DFT results

DFT (PBEsol) predicts that the band of the Si-O stretch of OH bonded to Si (mixed with the bend of OH bonded to Si; antisymmetric Si-O stretch of OH bonded to Si; 5 modes per cell) at the reacting site before the step Si-O-H* + HfCl4 → Si-O-HfCl3* + HCl (earlier: SiCl4 binds at O-H and loses Cl as HCl, then H2O replaces the grafted group's Cl with OH, releasing HCl (three times)) on α-cristobalite SiO2(101) with 4.9 single silanols per nm² (1.6 nm² cell) (remark: not checked against measurements; rough, from few k-points) has an absolute IR intensity A per cell (E ∥ surface, both directions summed) of 740 km/mol.

DFT (PBEsol) gives the band of the symmetric Mo-C stretch of CH3 bonded to three Mo (one mode per cell) at the reacting site after the step AlMe3 → AlMe2* + Me* on bare Mo(110) (1.1 nm² cell) (remark: not checked against measurements; the product may have lower forms) an IR intensity per cell with the field normal to the surface of 0.1 km/mol.